We ran MGGAC on barium at the hafnium position (Ba(Hf)) (15-fold site) in Hf5Si3 (hafnium silicide) (space group P-31m, no. 162) (1 in 30) and found that its density of states N(E) averaged over approximately EF ± 0.4 eV is 0.476 states/eV per atom. When Sc6BiSe3 (space group P21/m) is calculated with BEEF-vdW, the computed VBM–CBM gap is 0.00 eV.